Computed values

## CoGe₂ [I4/mcm, No. 140]
r2SCAN meta-GGA results
√⟨u²⟩ per Cartesian component for Co at 0 K: 0.044 Å
√⟨u²⟩ per Cartesian component for Ge at 0 K: 0.041 Å

## PbBi₂S₄ [Pnma, No. 62]
r2SCAN+rVV10 results
√⟨u²⟩ per Cartesian component for Pb at 0 K: 0.042 Å
√⟨u²⟩ per Cartesian component for Bi at 0 K: 0.038 Å
√⟨u²⟩ per Cartesian component for S at 0 K: 0.056 Å

## CaMgO₂ [Pmmn, No. 59]
r2SCAN meta-GGA results
√⟨u²⟩ per Cartesian component for Ca at 0 K: 0.043 Å
√⟨u²⟩ per Cartesian component for Mg at 0 K: 0.053 Å
√⟨u²⟩ per Cartesian component for O at 0 K: 0.056 Å

## CuZn₂AlTe₄ [I4̄2m, No. 121]
r2SCAN+rVV10 results
√⟨u²⟩ per Cartesian component for Cu at 0 K: 0.052 Å
√⟨u²⟩ per Cartesian component for Zn at 0 K: 0.049 Å
√⟨u²⟩ per Cartesian component for Al at 0 K: 0.054 Å
√⟨u²⟩ per Cartesian component for Te at 0 K: 0.039 Å

## inverse perovskite Ba₃SiO
r2SCAN+rVV10 results
√⟨u²⟩ per Cartesian component for Ba at 0 K: 0.044 Å
√⟨u²⟩ per Cartesian component for Si at 0 K: 0.064 Å
√⟨u²⟩ per Cartesian component for O at 0 K: 0.068 Å

## BeGaAlSe₄ [I4̄, No. 82]
r2SCAN meta-GGA results
√⟨u²⟩ per Cartesian component for Be at 0 K: 0.070 Å
√⟨u²⟩ per Cartesian component for Ga at 0 K: 0.043 Å
√⟨u²⟩ per Cartesian component for Al at 0 K: 0.051 Å
√⟨u²⟩ per Cartesian component for Se at 0 K: 0.042 Å

## TbAsSe [Pnma, No. 62]
r2SCAN meta-GGA results
√⟨u²⟩ per Cartesian component for Tb at 0 K: 0.033 Å
√⟨u²⟩ per Cartesian component for As at 0 K: 0.042 Å
√⟨u²⟩ per Cartesian component for Se at 0 K: 0.039 Å

## B₆C [R3̄m, No. 166]
r2SCAN meta-GGA results
√⟨u²⟩ per Cartesian component for B at 0 K: 0.051 Å
√⟨u²⟩ per Cartesian component for C at 0 K: 0.048 Å

## SrCa₃Se₄ [P4/mmm, No. 123]
r2SCAN+rVV10 results
√⟨u²⟩ per Cartesian component for Sr at 0 K: 0.041 Å
√⟨u²⟩ per Cartesian component for Ca at 0 K: 0.053 Å
√⟨u²⟩ per Cartesian component for Se at 0 K: 0.043 Å

## HfNb₃O₆ [R3̄, No. 148]
r2SCAN meta-GGA results
√⟨u²⟩ per Cartesian component for Hf at 0 K: 0.027 Å
√⟨u²⟩ per Cartesian component for Nb at 0 K: 0.030 Å
√⟨u²⟩ per Cartesian component for O at 0 K: 0.053 Å

## fluorite-type AuIn₂
r2SCAN meta-GGA results
√⟨u²⟩ per Cartesian component for Au at 0 K: 0.037 Å
√⟨u²⟩ per Cartesian component for In at 0 K: 0.042 Å

## ZnInCrSe₄ [Imma, No. 74]
r2SCAN meta-GGA results
√⟨u²⟩ per Cartesian component for Zn at 0 K: 0.048 Å
√⟨u²⟩ per Cartesian component for In at 0 K: 0.041 Å
√⟨u²⟩ per Cartesian component for Cr at 0 K: 0.043 Å
√⟨u²⟩ per Cartesian component for Se at 0 K: 0.041 Å